Calculated properties

monoclinic CsRbPbSn in C2/c, No. 15 was studied in r2SCAN+rVV10, where its formation energy equals -0.38 eV/atom.
Within r2SCAN, orthorhombic nickel monophosphide (NiP) in Pbca, No. 61 is found to have a formation energy of -0.47 eV/atom.
monoclinic Sr3HfO5 in C2, No. 5 was studied in r2SCAN, where its formation energy equals -3.31 eV/atom.
rhombohedral Y2Co3Zn14 in R-3m, No. 166 was studied in r2SCAN, where its formation energy equals -0.24 eV/atom.
Cu3WO5 in Pm was studied in r2SCAN+U, where its formation energy equals -1.30 eV/atom.
InSn2As in Pmmn was studied in r2SCAN+rVV10, where its formation energy equals -0.10 eV/atom.
rhombohedral HfTa2W4 in R-3m, No. 166 was studied in r2SCAN, where its formation energy equals -0.06 eV/atom.
Within r2SCAN, triclinic YFeInGaN4 in P1, No. 1 is found to have a formation energy of -0.63 eV/atom.
Within r2SCAN+rVV10, tetragonal Fe2Au5As3 in I4/mmm, No. 139 is found to have a formation energy of 0.20 eV/atom.
Within r2SCAN, orthorhombic CuBS2 in Pna21, No. 33 is found to have a formation energy of -0.44 eV/atom.
Within r2SCAN+U, triclinic Zn3FeO4 in P1, No. 1 is found to have a formation energy of -1.62 eV/atom.
Within r2SCAN+rVV10, Zn5CN2 in P1 is found to have a formation energy of -0.05 eV/atom.
SrLaCrRuO6 in P2 was studied in r2SCAN, where its formation energy equals -2.60 eV/atom.
Within r2SCAN+rVV10, monoclinic Cu2NiWS6 in P21, No. 4 is found to have a formation energy of -0.38 eV/atom.
CuSi3 in R-3m was studied in r2SCAN, where its formation energy equals 0.05 eV/atom.
Within r2SCAN, monoclinic P2SeS4 in C2, No. 5 is found to have a formation energy of -0.15 eV/atom.